At the PBE+D3(BJ) level, a neutral S vacancy (site 3 of 7) in WNb3S7Se [P3m1] (36-atom cell) shows a mean outward relaxation of the nearest neighbours around the defect of 0.183 Å and a largest atomic shift in the host crystal of 0.446 Å. According to PBEsol, neutral antisite Co on the Mo sublattice in HfMoCo₄ [F-43m] (24-atom supercell) has a mean outward relaxation of the nearest neighbours around the defect of -0.014 Å and a largest atomic shift in the host crystal of 0.118 Å. According to PBE+D3(BJ), the neutral S vacancy (site 2 of 4) in Hf₂S₂TeSe [P3m1] (36-atom supercell) has a mean outward relaxation of the nearest neighbours around the defect of 0.249 Å and a largest atomic shift in the host crystal of 0.254 Å. According to PBE, the neutral O vacancy (site 1 of 4) in BaSrTi₂O₆ (BST 50/50) [P4mm] (30-atom supercell) has a mean outward relaxation of the nearest neighbours around the defect of 0.135 Å and a largest atomic shift in the host crystal of 0.151 Å. According to PBEsol, neutral antisite Sb on the In sublattice in Mg₄InSb [R-3m] (24-atom supercell) has a mean outward relaxation of the nearest neighbours around the defect of 0.119 Å and a largest atomic shift in the host crystal of 0.131 Å. At the PBE+D3(BJ) level, the neutral Sb vacancy (site 2 of 2) in Bi₂SbTe₃ [P3m1] (36-atom supercell) shows a mean outward relaxation of the nearest neighbours around the defect of -0.060 Å and a largest atomic shift in the host crystal of 0.165 Å. According to PBEsol, neutral antisite In on the Al sublattice (site 4 of 6) in InAl₆P₇ [Cm] (42-atom supercell) has a mean outward relaxation of the nearest neighbours around the defect of 0.135 Å and a largest atomic shift in the host crystal of 0.144 Å. According to PBE, the neutral O vacancy (site 1 of 5) in tavorite LiHFePO₅ (36-atom supercell) (remark: not the ground state) has a mean outward relaxation of the nearest neighbours around the defect of -1.218 Å and a largest atomic shift in the host crystal of 1.227 Å. According to PBE, neutral antisite Ta on the Sc sublattice in ScTaO₄ (scandium orthotantalate) [I4₁md] (36-atom supercell) has a mean outward relaxation of the nearest neighbours around the defect of -0.076 Å and a largest atomic shift in the host crystal of 0.106 Å. According to PBEsol, the neutral Ge vacancy in manganese metagermanate ilmenite (40-atom supercell) has a mean outward relaxation of the nearest neighbours around the defect of 0.227 Å and a largest atomic shift in the host crystal of 0.425 Å. According to PBEsol, neutral antisite C on the Si sublattice (site 1 of 4) in MoSi₂C₃ [P3m1] (48-atom supercell) has a mean outward relaxation of the nearest neighbours around the defect of -0.202 Å and a largest atomic shift in the host crystal of 0.232 Å. According to PBE, the neutral Tl vacancy (next to 2 In, 6 Tl and 4 Y) in Y₂Tl₅In [I4/mmm] (32-atom supercell) has a mean outward relaxation of the nearest neighbours around the defect of -0.069 Å and a largest atomic shift in the host crystal of 0.163 Å.